Si₂H₆* on Ni/Si-terminated NiSi(111) bearing 1.3 pre-adsorbed N,N′-diisopropylacetamidinate (iPr-amd) ligands per nm², 1.54 nm² cell, iPr-amd: N,N'-diisopropylacetamidinate / r2SCAN+rVV10//rev-vdW-DF2 (remark: the same calculation in rev-vdW-DF2 missed its lab check on clean surfaces; an adsorbed state may be short-lived) / energy of adsorption (negative = exothermic) -0.44 eV
HfCp(NMe2)3 adsorbed on bare β-Si3N4(0001), associative (non-dissociative) adsorption at 0.67 nm⁻² / rev-vdW-DF2//r2SCAN+rVV10 (remark: not checked against measurements; partly dissociated, with a bond stretched by over 18%; the surface is metastable, as it has a lower form; at best metastable, as a reacted form is lower in r2SCAN+rVV10) / adsorption energy, defined as E(adsorbate/surface) − E(surface) − E(free adsorbate) -5.31 eV
MoO2Cl2 adsorbed on Mo(321) precovered with 7.2 Cl per nm², 1.11 nm² cell / rev-vdW-DF2 (remark: this method missed its lab check on clean surfaces; the layer rearranges into a higher form than its reference, and a lower one may exist) / energy of adsorption (negative = exothermic) -3.41 eV
ZrCl4 adsorbed on Ge(111), with one Cl on each top Ge atom, coverage 0.80 per nm², intact / rev-vdW-DF2//r2SCAN+rVV10 (remark: not checked against measurements) / adsorption energy, defined as E(adsorbate/surface) − E(surface) − E(free adsorbate) -0.30 eV
HMe-amd adsorbed on Al-terminated Ni2Al3(10-11), HMe-amd: N,N'-dimethylacetamidine / r2SCAN+rVV10//rev-vdW-DF2 (remark: the same calculation in rev-vdW-DF2 missed its lab check) / energy of adsorption (negative = exothermic) -2.79 eV / formation energy E_f with respect to gaseous CH₄, NH₃ and H₂ 2.36 eV
O₂(ads) on Ru(101̄5) at a preadsorbed dmpd coverage of 1.2 nm⁻², 1.69 nm² cell, dmpd: 2,4-dimethylpentadienyl / optB88-vdW//rev-vdW-DF2 (remark: the same calculation in rev-vdW-DF2 missed its lab check on clean surfaces; an adsorbed state may be short-lived; it may split as it lands) / energy of adsorption (negative = exothermic) -3.02 eV
SiHCl3 adsorbed on Si-terminated TaSi2(10-12) precovered with 7.9 Si per nm², 1.53 nm² cell / RPBE//rev-vdW-DF2 (remark: the same calculation in rev-vdW-DF2 missed its lab check on clean surfaces) / energy of adsorption (negative = exothermic) 0.27 eV
SiCl₃CH₃ adsorbed on the Co(0001) surface / optB88-vdW//rev-vdW-DF2 (remark: the same calculation in rev-vdW-DF2 missed its lab check) / energy of adsorption (negative = exothermic) -0.58 eV / ΔE_form (ref. CH₄(g), SiH₄(g), HCl(g), H₂(g)) -3.04 eV
aniline adsorbed on a free monolayer of MoSe2, associative (non-dissociative) adsorption at 0.66 nm⁻² / RPBE-D3//r2SCAN+rVV10 (remark: not checked against measurements) / adsorption energy, defined as E(adsorbate/surface) − E(surface) − E(free adsorbate) -0.69 eV
H₂ on fluorinated cubic bixbyite Y₂O₃(111) with F_br at 3.1 nm⁻², associative (non-dissociative) adsorption at 0.52 nm⁻² / ωB97M-V//r2SCAN+rVV10 (remark: not checked against measurements) / adsorption energy, defined as E(adsorbate/surface) − E(surface) − E(free adsorbate) -0.17 eV
Co(CO)3(NO) adsorbed on Si-terminated CoSi2(111) precovered with 2.7 N(CH3)2 per nm², 1.12 nm² cell / rev-vdW-DF2 (remark: this method missed its lab check on clean surfaces) / energy of adsorption (negative = exothermic) -0.59 eV / E_ads − E_ads(clean surface), positive if weaker -0.20 eV
Ir(hfac)(CO)2 adsorbed on Ir(111) precovered with 15.5 Zn per nm², 1.61 nm² cell, hfac: hexafluoroacetylacetonate / r2SCAN+rVV10//rev-vdW-DF2 (remark: the same calculation in rev-vdW-DF2 missed its lab check on clean surfaces) / energy of adsorption (negative = exothermic) -1.70 eV
Al(N,N'-diisopropylacetamidinate)(CH₃)₂ adsorbed on Al-terminated NiAl(100), iPr-amd: N,N'-diisopropylacetamidinate / r2SCAN+rVV10//rev-vdW-DF2 (remark: the same calculation in rev-vdW-DF2 missed its lab check; some starts fell apart, so it may be short-lived) / energy of adsorption (negative = exothermic) -2.52 eV / formation energy referenced to solid Al and gas-phase CH₄, NH₃ and H₂ 5.12 eV
Al(111) with adsorbed MoF₆ and no other surface species or termination layer, associative (non-dissociative) adsorption at 0.91 nm⁻² / r2SCAN+rVV10 (remark: this method missed its lab check; at best metastable, as a reacted form is lower in r2SCAN+rVV10) / adsorption energy, defined as E(adsorbate/surface) − E(surface) − E(free adsorbate) -3.64 eV
CO-precovered Rh(111) (9.9 CO per nm²) with adsorbed H₂O₂, surface cell area 1.01 nm² / optB88-vdW//rev-vdW-DF2 (remark: the same calculation in rev-vdW-DF2 missed its lab check on clean surfaces) / energy of adsorption (negative = exothermic) -0.76 eV
acetic acid adsorbed on GaAs(100)-(2×2), ending in As-S pairs, associative (non-dissociative) adsorption at 0.78 nm⁻² / ωB97M-V//r2SCAN+rVV10 (remark: not checked against measurements) / adsorption energy, defined as E(adsorbate/surface) − E(surface) − E(free adsorbate) -0.78 eV